Calculated properties

- β-Ga2O3(010) slab with a fluorinated surface holding 11.6 F per nm², ligand transfer F* + Si(CH3)3(NMe2) → NMe2* + SiF(CH3)3, which hands NMe2 to a top Ga atom (originally bonded to 3 F and 2 O), 1.37 nm² surface cell: r²SCAN+rVV10 (remark: the surface is metastable, as it has a lower form) product-state length of the new N-Ga bond 2.06 Å